Simulation summary

Ruddlesden-Popper Sr2HfO4 (I4/mmm, no. 139) by HSE06 hybrid DFT → calculated band gap 5.27 eV